Pb2HfNbO6 (P4/mmm) was studied in optB88-vdW, where its N(E) within ~0.2 eV of EF equals 0.390 states/eV per atom.

Within DFT-r2SCAN, CuH6Zr (R-3m) is found to have a N(E) within ~0.2 eV of EF of 0.157 states/eV per atom.

AsPb5 (R32) was studied in DFT-PBEsol, where its N(E) within ~0.2 eV of EF equals 0.522 states/eV per atom.

hcp Cu (P6_3/mmc) (biaxially strained by -1.6% in the (0001) plane) was studied in r2SCAN+rVV10, where its N(E) within ~0.2 eV of EF equals 0.307 states/eV per atom, its mean Fermi velocity ⟨vF⟩ equals 10.56 10⁵ m/s, its strain energy per atom equals 6.780 meV atom⁻¹ and its average of the two in-plane principal stresses (tension taken as positive) equals -5.619 GPa.

Ti2CdPb (Pmmm) (+1.5% biaxial strain in the (001) plane, other dimensions held) was studied in WC, where its N(E) within ~0.2 eV of EF equals 0.862 states/eV per atom, its mean Fermi velocity ⟨vF⟩ equals 3.100 10⁵ m/s, its strain energy per atom equals 6.290 meV atom⁻¹ and its average of the two in-plane principal stresses (tension taken as positive) equals 3.265 GPa.

HfTe2 (P63/mmc) was studied in DFT (LDA), where its N(E) within ~0.2 eV of EF equals 0.343 states/eV per atom and its E − E_1T equals 145.7 meV atom⁻¹.

Within optB86b-vdW, CGe2Pb2Sn (P3m1) is found to have a N(E) within ~0.2 eV of EF of 0.385 states/eV per atom.

Within DFT-PBE, C2Hf3N3Zr2 (R3m) (biaxially strained by +0.8% in the (0001) plane) is found to have a N(E) within ~0.2 eV of EF of 0.241 states/eV per atom, a strain energy per atom of 2.400 meV atom⁻¹ and an average of the two in-plane principal stresses (tension taken as positive) of 4.043 GPa.

Within DFT-PBE, W3Mo (R-3m) is found to have a N(E) within ~0.2 eV of EF of 0.488 states/eV per atom and a mean Fermi velocity ⟨vF⟩ of 7.823 10⁵ m/s.

As measured, Re (hcp, P63/mmc) has a shear modulus of 181 GPa and a Young's modulus of 466 GPa. face-centered cubic Re was studied in DFT (LDA), where its N(E) within ~0.2 eV of EF equals 0.848 states/eV per atom, its mean Fermi velocity ⟨vF⟩ equals 7.535 10⁵ m/s, its modulus of rigidity (Hill average) equals 201.1 GPa, its E_VRH equals 517.4 GPa, its elastic constant C11 equals 612.4 GPa and its elastic constant C12 equals 299.7 GPa.

Within DFT-r2SCAN, GaMo2 (P6_3/mmc) is found to have a N(E) within ~0.2 eV of EF of 0.755 states/eV per atom.

Within AM05, CuAu-type InMg (biaxially strained by +2% in the (110) plane) is found to have a N(E) within ~0.2 eV of EF of 0.406 states/eV per atom, a mean Fermi velocity ⟨vF⟩ of 12.77 10⁵ m/s, a strain energy per atom of 5.412 meV atom⁻¹ and an average of the two in-plane principal stresses (tension taken as positive) of 1.756 GPa.

Within optB88-vdW, AlCoGaRu (P4mm) is found to have a N(E) within ~0.2 eV of EF of 0.595 states/eV per atom and a mean Fermi velocity ⟨vF⟩ of 3.541 10⁵ m/s.

Within LAK, Ge2NiPd (P2_1/m) (ε_[010] = -0.75%, uniaxial) is found to have a N(E) within ~0.2 eV of EF of 0.324 states/eV per atom.

NbRu3Si3Zr2 (Amm2) (ε_[010] = -3%, uniaxial) was studied in MS2, where its N(E) within ~0.2 eV of EF equals 0.564 states/eV per atom.

Within rVV10, HfRu2Y (P4/mmm) (biaxially strained by -2.4% in the (001) plane) is found to have a N(E) within ~0.2 eV of EF of 0.402 states/eV per atom and a mean Fermi velocity ⟨vF⟩ of 6.976 10⁵ m/s.

Within LDA (VWN), AgNb3PtW3 (Pmmm) is found to have a N(E) within ~0.2 eV of EF of 1.000 states/eV per atom.

MoP2 (C2/m) (+2.25% shear strain between [010] and [001]) was studied in DFT-PBE, where its N(E) within ~0.2 eV of EF equals 0.245 states/eV per atom, its strain energy per atom equals 2.001 meV atom⁻¹ and its shear stress component equals 1.916 GPa.

Within DFT-PBEsol, L12 NiPt3 (Pm-3m) is found to have a N(E) within ~0.2 eV of EF of 1.582 states/eV per atom, a spin polarisation of the electronic states near the Fermi level of -43.95 %, a modulus of rigidity (Hill average) of 99.29 GPa, an E_VRH of 265.4 GPa, an elastic constant C11 of 368.8 GPa and an elastic constant C12 of 221.4 GPa.

Within RPBE, C2PdY (Amm2) is found to have a N(E) within ~0.2 eV of EF of 0.328 states/eV per atom and a mean Fermi velocity ⟨vF⟩ of 3.553 10⁵ m/s.

Within DFT-PBEsol, ClNNi2 (P-4m2) is found to have a N(E) within ~0.2 eV of EF of 0.546 states/eV per atom and a mean Fermi velocity ⟨vF⟩ of 1.457 10⁵ m/s.

orthorhombic NiGe (Pnma) (+1.6% biaxial strain in the (010) plane) was studied in DFT-PBE, where its N(E) within ~0.2 eV of EF equals 0.311 states/eV per atom and its average of the two in-plane principal stresses (tension taken as positive) equals 2.061 GPa.

NbO3Pb (Pm-3m) was studied in BLYP, where its N(E) within ~0.2 eV of EF equals 0.406 states/eV per atom.

CoCrSi2 (P2_1) (sheared by +2.25% between the [001] and [010] axes) was studied in DFT-PBE, where its N(E) within ~0.2 eV of EF equals 0.732 states/eV per atom, its spin polarisation of the electronic states near the Fermi level equals -15.65 %, its largest on-site spin moment equals 0.448 Bohr magnetons, its strain energy per atom equals 1.981 meV atom⁻¹ and its shear stress component equals 2.418 GPa.